Calculated properties

compound & case & theory & remark & C_Q(¹¹⁵In) [MHz] & η (EFG) \\
\hline
amorphous InGaZnO4 of low density (4.75 g/cm³) & In atom (bonded to 4 O; 3.99 Å from the defect) at interstitial H (charge -1; as H on metal; nearest metals Zn at 1.7 Å, In at 2.1 Å, Zn at 2.9 Å, In at 2.9 Å and Ga at 3.3 Å) & r2SCAN meta-GGA & such values missed their lab check, which had only other elements; a learned potential made the glass; usually not the lowest form at this charge; the sign means little, as η is near 1 & 134 & 0.98 \\